Simulation summary

With r²SCAN, we obtain for RuLi$_6$KO$_6$ (space group R-3m) an average net Bader charge per K atom of 0.80 e, an average net Bader charge per Li atom of 0.88 e, an average net Bader charge per Ru atom of 2.11 e and an average net Bader charge per O atom of -1.36 e.
Calculations on PdN2Se (space group Cmcm) with r2SCAN+rVV10 yield an average net Bader charge per Pd atom of 0.19 e, an average net Bader charge per N atom of -0.01 e and an average net Bader charge per Se atom of -0.18 e.
With r2SCAN+rVV10, we obtain for TlPO2F2 (space group Cmcm) an average net Bader charge per Tl atom of 0.89 e, an average net Bader charge per P atom of 3.87 e, an average net Bader charge per O atom of -1.53 e and an average net Bader charge per F atom of -0.85 e.
Calculations on Fe$_8$TaSc$_3$ (space group R3m) with r²SCAN yield an average net Bader charge per Sc atom of 1.44 e, an average net Bader charge per Ta atom of 0.63 e and an average net Bader charge per Fe atom of -0.62 e.
Calculations on InRuEr$_2$ (space group P4/mmm) with r²SCAN yield an average net Bader charge per Er atom of 1.38 e, an average net Bader charge per Ru atom of -1.78 e and an average net Bader charge per In atom of -0.98 e.
With r²SCAN, we obtain for YBaB$_{12}$ (space group Fm-3m) an average net Bader charge per Ba atom of 1.36 e, an average net Bader charge per Y atom of 1.98 e and an average net Bader charge per B atom of -0.28 e.
With r2SCAN+U, we obtain for Cr$_3$AlNa$_4$O$_8$ (space group R-3m) an average net Bader charge per Na atom of 0.86 e, an average net Bader charge per Al atom of 2.57 e, an average net Bader charge per Cr atom of 1.82 e and an average net Bader charge per O atom of -1.43 e.
With r²SCAN, we obtain for Ga$_2$AuNi$_2$ (space group P4/mbm) an average net Bader charge per Ni atom of -0.17 e, an average net Bader charge per Au atom of -0.41 e and an average net Bader charge per Ga atom of 0.38 e.
With r²SCAN, we obtain for Al$_3$PtLa (space group Pnma) an average net Bader charge per La atom of 1.25 e, an average net Bader charge per Pt atom of -4.24 e and an average net Bader charge per Al atom of 1.00 e.
Calculations on Fe4Rh (space group I4/m) with r²SCAN yield an average net Bader charge per Fe atom of 0.19 e and an average net Bader charge per Rh atom of -0.77 e.
With r2SCAN+U, we obtain for URb$_2$Cl$_5$ (space group Pnma) an average net Bader charge per Rb atom of 0.87 e, an average net Bader charge per U atom of 2.15 e and an average net Bader charge per Cl atom of -0.78 e.
Calculations on La$_2$SbTe (space group P4/mmm) with r2SCAN+rVV10 yield an average net Bader charge per La atom of 1.55 e, an average net Bader charge per Sb atom of -1.69 e and an average net Bader charge per Te atom of -1.42 e.
With r2SCAN+U+rVV10, we obtain for C$_2$H$_6$CoO$_6$ (space group P2$_1$/c) an average net Bader charge per Co atom of 1.49 e, an average net Bader charge per H atom of 0.46 e, an average net Bader charge per C atom of 1.69 e and an average net Bader charge per O atom of -1.27 e.
With r²SCAN, we obtain for CaSn5 (space group Immm) an average net Bader charge per Ca atom of 1.39 e and an average net Bader charge per Sn atom of -0.28 e.
Calculations on Ba$_2$YbNbO$_6$ (barium ytterbium niobate) (space group Fm-3m) with r²SCAN yield an average net Bader charge per Ba atom of 1.59 e, an average net Bader charge per Yb atom of 2.13 e, an average net Bader charge per Nb atom of 2.86 e and an average net Bader charge per O atom of -1.36 e.
Calculations on Mg$_6$LaBa (space group Amm2) with r²SCAN yield an average net Bader charge per Ba atom of 0.87 e, an average net Bader charge per La atom of 0.83 e and an average net Bader charge per Mg atom of -0.28 e.
With r²SCAN, we obtain for BiZrMg (space group P4/nmm) an average net Bader charge per Mg atom of 1.37 e, an average net Bader charge per Zr atom of 0.50 e and an average net Bader charge per Bi atom of -1.87 e.
With r²SCAN, we obtain for Al$_8$Fe$_5$ (space group I-43m) an average net Bader charge per Fe atom of -1.45 e and an average net Bader charge per Al atom of 0.91 e.
Calculations on Zn$_3$AgPd$_4$La$_2$ (space group P-4m2) with r²SCAN yield an average net Bader charge per La atom of 1.60 e, an average net Bader charge per Pd atom of -0.81 e, an average net Bader charge per Ag atom of -0.26 e and an average net Bader charge per Zn atom of 0.10 e.
Calculations on Sc3ZrC2Se2 (space group P3m1) with r²SCAN yield an average net Bader charge per Sc atom of 1.72 e, an average net Bader charge per Zr atom of 1.88 e, an average net Bader charge per C atom of -2.20 e and an average net Bader charge per Se atom of -1.32 e.
With r2SCAN+rVV10, we obtain for Rb3LaSc2Te6 (space group C2/m) an average net Bader charge per Rb atom of 0.77 e, an average net Bader charge per La atom of 1.75 e, an average net Bader charge per Sc atom of 1.73 e and an average net Bader charge per Te atom of -1.25 e.
With r²SCAN, we obtain for AuRbC$_2$ (space group P4/mmm) an average net Bader charge per Rb atom of 0.85 e, an average net Bader charge per Au atom of 0.12 e and an average net Bader charge per C atom of -0.49 e.
With r2SCAN+rVV10, we obtain for Sc$_3$CeNa$_3$Se$_8$ (space group R-3m) an average net Bader charge per Na atom of 0.86 e, an average net Bader charge per Ce atom of 1.82 e, an average net Bader charge per Sc atom of 1.82 e and an average net Bader charge per Se atom of -1.23 e.
Calculations on Pb$_2$TlLiI$_6$ (space group R3) with r2SCAN+rVV10 yield an average net Bader charge per Li atom of 0.91 e, an average net Bader charge per Tl atom of 0.58 e, an average net Bader charge per Pb atom of 1.03 e and an average net Bader charge per I atom of -0.59 e.